Simulation summary

| compound | system | theory | remark | log10 of the ratio of the uptake rate on W(110) to that on SiO2 at 150 °C | log10 of the ratio of the uptake rate on W(110) to that on SiO2 at 250 °C | log10 of the ratio of the uptake rate on W(110) to that on SiO2 at 350 °C |
|---|---|---|---|---|---|---|
| clean W(110) surface versus an a-SiO2 surface with 4.1 OH groups per nm² | initial uptake of (cyclopentadienyl)tris(dimethylamido)hafnium with no inhibitor, precursor gas at 10 Pa | transition-state theory on optB88-vdW//r²SCAN+rVV10 (no better than guessing on published processes) | r2SCAN+rVV10 missed its lab check on sticking probabilities; first steps on ideal surfaces, not a film's selectivity; one patch of a glass that a learned potential made; the slab has a lower form; this approach missed its lab check on selectivity; uptake on W(110) may be too high | 0.0 | 0.0 | 0.0 |